First-principles data

We ran r2SCAN on ScF$_{2}$ [P2$_{1}$/c] and found that its net magnetic moment μ is 0.0 μB/atom.

We ran the study of adsorption in HSE06 (starting from r2SCAN+rVV10's structures) on defect chalcopyrite HgAl$_{2}$S$_{4}$(100) (slab: large) and found that its HSE06 adsorption energy of CO is -0.60 eV.

When Rb2SrB3CN2 [C2] is calculated with PBEsol, the net magnetic moment μ is 0.0 μB/atom.

When Sr$_{15}$Sn(CN$_{2}$)$_{16}$ [R3m] is calculated with B3LYP, the net magnetic moment μ is 0.0 μB/atom.

We ran r2SCAN on K$_{2}$ReO$_{4}$ [I4/mmm] and found that its density ρ is 5.35 g/cm3, its signed distance to the hull of all other phases (positive above) is 38 meV atom⁻¹ and its E$_{coh}$ is 4.87 eV atom⁻¹.

When the (11-20) surface of Al2Mo3N6 [P6322] is calculated with r2SCAN, the surface formation energy is 2.8 J m-2.

We ran r2SCAN on GdSc$_{15}$O$_{24}$ [P1] and found that its density ρ is 4.08 g/cm3, its signed distance to the hull of all other phases (positive above) is 78 meV atom⁻¹ and its E$_{coh}$ is 7.09 eV atom⁻¹.

We ran an estimate of Ce³⁺'s light (r2SCAN+U ΔSCF and a learned potential's force constants) on Ca$_{5}$Si$_{2}$N$_{6}$ [C2/m] (remark: in a strongly distorted host) and found that its estimated Ce³⁺ Stokes shift is 0.26 eV and its estimated FWHM of each of the two Ce³⁺ emission bands at room temperature is 215 meV.

When CaTh(PO$_{4}$)$_{2}$ [Pnma] is calculated with HSE06, the cell volume per atom is 13 Å^3/atom.

Experiment gives MgSeO3 (amorphous) a formation enthalpy of -892.22 kJ/mol (298 K). We ran r2SCAN on MgSeO3 [Pnma] and found that its formation energy from the elements is -1.8 eV atom⁻¹.

When LaBi$_{8}$Fe$_{7}$B$_{16}$O$_{48}$ [P-1] is calculated with a learned potential, on a structure that the potential relaxed and DFT didn't, the volume after relaxation with a machine-learning interatomic potential instead of DFT is 10.92 Å^3/atom, the ΔE$_{f}$ with both energy and relaxation from an ML potential instead of DFT is -2.164 eV atom⁻¹ and the energy relative to competing phases from a machine-learning potential, on a geometry optimized with the potential but not with DFT is 38 meV atom⁻¹.

When Ba$_{4}$Nb$_{12}$O$_{19}$ [I4/mmm] is calculated with a learned potential, on slabs that it relaxed and DFT didn't, the mean surface energy γ of the equilibrium morphology (slabs relaxed by ML force field, not by DFT) is 1.08 J m-2, the percentage area of the dominant form in the equilibrium habit, from slabs optimised with a machine-learned interatomic potential and not DFT is 56 %, the flatness of the equilibrium crystal shape from slabs relaxed with a machine-learning potential rather than DFT is 2.5, the equilibrium crystal shape (ECS) elongation from MLFF-relaxed slabs without DFT relaxation is 1 and the Wulff shape sphericity (MLIP-relaxed slabs, no DFT relaxation) is 0.76.